PBEsol on r2SCAN+rVV10 geometries predicts that an m-HfO2 (-111) slab in vacuum (P21/c, 6 cation layers) (bare, doped with 1 Ca for Hf and 1 O vacancy per 44 Å² cell, dopants in the second cation layer) (remark: not checked against measurements; includes a move of the O vacancy to the surface) has a solution energy per Ca from rock-salt (B1) CaO, precipitating monoclinic HfO2 of 0.612 eV per Ca and a change in vacuum-level offset upon doping (face nearer the dopants minus far face) of -0.69 eV. one-shot HSE06 on r2SCAN+rVV10 orbitals and geometries predicts that an m-ZrO2 (001) slab in vacuum (P21/c, 6 cation layers) (2×1 cell, bare, doped with 1 Ca for Zr and 1 O vacancy per 54 Å² cell, dopants in the second cation layer) (remark: not checked against measurements; includes a move of the O vacancy to the surface) has a solution energy per Ca from rock-salt (B1) CaO, precipitating monoclinic ZrO2 of 0.198 eV per Ca.